{"formula": "bare C54-TiSi2(001)", "case": "MoCl5 adsorbed on a full inhibitor layer of (dimethylamino)trimethylsilane (bound by SiMe3(NMe2) → SiC3H9* + C2H6N*; 1.3 per nm²), less one molecule per cell,, 1.57 nm² cell", "xc": "r²SCAN+rVV10", "remark": "the inhibitors move aside, over an unknown barrier; the slab has a lower form", "shortest distance from the molecule's Cl to the surface's Ti [Å]": 2.35, "shortest distance from the molecule's Mo to the surface's Si [Å]": 2.51, "height of the precursor's Mo above the undisturbed layer's top heavy atom [Å]": -1.3, "net Bader charge of the adsorbed molecule [e]": -1.96}
{"formula": "bare TiN(100)", "case": "MoCl5 adsorbed on a full inhibitor layer of acetic acid (bound by AcOH → C2H3O2* + ½ H2; 5.6 per nm²), less one molecule per cell,, 1.78 nm² cell", "xc": "r²SCAN+rVV10", "shortest distance from the molecule's Cl to the surface's Ti [Å]": 2.43, "height of the precursor's Mo above the undisturbed layer's top heavy atom [Å]": 0.1, "net Bader charge of the adsorbed molecule [e]": -1.33}
{"formula": "amorphous TiO2 film surface with an areal OH density of 4.1/nm²", "case": "TiCl4 adsorbed on a full inhibitor layer of aniline (bound by aniline + OH* → C6H6N* + H2O; 2.7 per nm²), less one molecule per cell,, surface cell area 1.46 nm²", "xc": "r²SCAN+rVV10", "remark": "one patch of a glass that a learned potential made", "shortest distance from the molecule's Cl to the surface's Ti [Å]": 2.56, "shortest distance from the molecule's Ti to an inhibitor's N [Å]": 2.18, "shortest distance from the molecule's Ti to the surface's O [Å]": 2.03, "height of the precursor's Ti above the undisturbed layer's top heavy atom [Å]": -2.6, "net Bader charge of the adsorbed molecule [e]": -0.19}